Simulation summary

aqueous Sn-O scission with H$_{3}$PO$_{4}$ as the etching species (Sn(OH)-OSnOH cluster for SnO), explicit solvation by 3 further H2O, 1 mol dm⁻³ etchant, mechanism in which the metal first coordinates the new ligand | LC-ωPBE-D3(BJ)/SMD//B3LYP-D4 (remark: this method missed its lab check; the change with temperature is unreliable; rough, as its top isn't a saddle; the metal has fewer neighbors than in many solids, so may react far more easily than its film; the metal may hold too few waters; ωB97M-V's barriers on metals are below measured ones; forms with a further bridge, which can be much lower, were left out) | log10 of the Eyring rate constant per bond (s⁻¹) at 80 °C and 1 M etchant: 8.6 | log10 of the Eyring rate constant per bond (s⁻¹) at 160 °C and 1 M etchant: 9.1
the reaction acac* → CH3CCHC(CH3)O* + O* on Al/Cu-terminated θ-CuAl2(101), acac: acetylacetonate | harmonic transition-state theory on r²SCAN+rVV10//rev-vdW-DF2 (remark: the same calculation in rev-vdW-DF2 missed its lab check on barriers; the surface itself rearranges) | log10 of the reverse rate constant in s⁻¹ at 300 °C, per site at unit coverages: 0.7
otherwise H-passivated AlN(0001) slab with the 2×2 N-adatom structure, reaction SiH3* + H* → SiH4(g) (recombinative desorption) at an adatom and the nearest rest atom (N-SiH3 and Al-H), 1.00 nm² surface cell | ωB97M-V//r²SCAN+rVV10 (remark: not checked against measurements) | reaction energy ΔE$_{r}$ to the isolated products: 3.57 eV | reaction energy with products still adsorbed: 2.92 eV | E$_{des}$ (product): 0.64 eV
HCl on nickel-terminated δ-Ni$_{2}$Si(100) (axes b < a < c) with a pre-existing SiCl coverage of 9.6 per nm², surface cell area 1.05 nm² | rev-vdW-DF2 | chlorine–hydrogen bond length in the adsorbate: 1.30 Å